Computed values

At the RPBE//rev-vdW-DF2 level, the surface reaction Ti(NH<sub>3</sub>)Br<sub>3</sub>_ads → TiBr<sub>3</sub>_ads + NH<sub>3</sub>_ads at the N/Ti-terminated (100) surface of TiN shows an activation barrier from the adsorbed reactant of 0.60 eV.
According to optB88-vdW//rev-vdW-DF2, the formation of Mo(NH)Cl<sub>4</sub>* and HCl* from Mo(HCl)(NH)Cl<sub>4</sub>* on the Mo/N-terminated (001) facet of β-phase Mo<sub>2</sub>N (remark: the same calculation in rev-vdW-DF2 missed its lab check) has an activation barrier from the adsorbed reactant of 0.52 eV.